First-principles data

formula & symmetry & theory & net moment [μB per atom] \\
\hline
AuSiP & P63mc & r2SCAN & 0.00 \\
Cs4ZnSnBi2Te2 & Pccm & HSE06 & 0.00 \\
Sn2O & Imma & r2SCAN & 0.00 \\
PbBi2MgTi2O9 & P3c1 & HSE06 & 0.00 \\
Hf5Si3B & P6_3/mcm & PBEsol & 0.00 \\
BiHfTi2O8 & P-42m & r2SCAN & 0.00 \\
K2CuVSe2S2 & P-1 & r2SCAN & 0.00 \\
KLa5Ti5O18 & R3 & PBEsol & 0.00 \\
La3MoC3 & P63/m & r2SCAN & 0.00 \\
Zn2GaTaN4 & I-4 & r2SCAN & 0.00 \\
LiTaIrGa & F-43m & r2SCAN+rVV10 & 0.00 \\
NaSc3S4 & Cmmm & r2SCAN+rVV10 & 0.00 \\
Pd5Ga2O8 & C2/m & r2SCAN & 0.00 \\
BeSiP2 & I-42d & r2SCAN+rVV10 & 0.00 \\
RbCuTeS3 & Pmn21 & r2SCAN+rVV10 & 0.00 \\
LiMgTi2VC2O3 & R3m & r2SCAN & 0.00 \\
LiHf6N8 & Fm-3m & r2SCAN & 0.00 \\
Be3SiP2Se2 & P-4m2 & r2SCAN & 0.00 \\
SrInGaO4 & Pnma & r2SCAN & 0.00 \\
CuMgPt2O6 & Cmmm & r2SCAN+U & 0.00 \\
LuHfN2 & I41/amd & r2SCAN & 0.00 \\
RbTlCu2O2 & P-4m2 & r2SCAN+U & 0.00 \\
KNaTaWO6 & P4/mmm & r2SCAN & 0.00 \\
Rb3TaO3(O2) & P2_1/c & r2SCAN0 & 0.00 \\